Simulation summary

formula	system	method	remark	result
H-terminated Si(110) (except at the reaction site)	reaction AsH2* + H* → AsH* + H2(g) (elimination from an adsorbed fragment; the group's H leaves with the other site's H) at two bonded surface atoms (Si-AsH2 and Si-H), 1.25 nm² cell	HSE06-D3(BJ)//r²SCAN+rVV10	its k-points omit Γ, so the gap may be too wide; the path's product lies well above the lowest	calculated gap of the thin slab with its surface states (after the step, with any gaseous product gone) 1.46 eV; highest occupied level of the slab (after the step, with any gaseous product gone, relative to vacuum) -5.30 eV; lowest unoccupied level of the slab (after the step, with any gaseous product gone, relative to vacuum) -3.83 eV
amorphous SiO₂ with a surface OH density of 4.1 nm⁻²	etch step (*O)Si(OH)3 + HCOOH(g) → *OH + Si(OCHO)(OH)3(g) (HCOOH breaking the last Si-O back bond; once the site has reacted with 2 H2O), at the Si that starts bonded to O at 1.61, O at 1.61, O at 1.63 and O at 1.65 Å, whose 1.63 Å bond breaks, 1.45 nm² cell	HSE06-D3(BJ)//r²SCAN+rVV10	one patch of a glass that a learned potential made; one site of one small amorphous model; the surface is metastable, as it has a lower form	calculated gap of the thin slab with its surface states (before the step) 7.34 eV; highest occupied level of the slab (before the step, relative to vacuum) -8.99 eV; lowest unoccupied level of the slab (before the step, relative to vacuum) -1.65 eV; calculated gap of the thin slab with its surface states (at the transition state) 6.47 eV; calculated gap of the thin slab with its surface states (after the step, with any gaseous product gone) 7.55 eV; highest occupied level of the slab (after the step, with any gaseous product gone, relative to vacuum) -8.96 eV
NH₂/NH-terminated a-Si₃N₄ (4.3 NH₂ nm⁻², 4.3 NH nm⁻²)	etch step (*N)3Si(NH2) + HF(g) → (*N)2SiF(NH2) + *NH (HF breaking the Si-N back bond), at the Si that starts bonded to N at 1.72, N at 1.75, N at 1.77 and N at 1.77 Å, whose 1.77 Å bond breaks, 1.16 nm² cell	HSE06-D3(BJ)//r²SCAN+rVV10	one patch of a glass that a learned potential made; one site of one small amorphous model; the surface is metastable, as it has a lower form	calculated gap of the thin slab with its surface states (before the step) 4.34 eV; highest occupied level of the slab (before the step, relative to vacuum) -5.17 eV; lowest unoccupied level of the slab (before the step, relative to vacuum) -0.83 eV